First-principles data

Formula	Space group	Case	Theory	Density of states within about 0.2 eV of the Fermi level [states/eV per atom]	Mean Fermi velocity [10⁵ m/s]
ZnP2	R3m	biaxially strained by -0.5% in the (11-20) plane	BEEF-vdW	0.345	8.848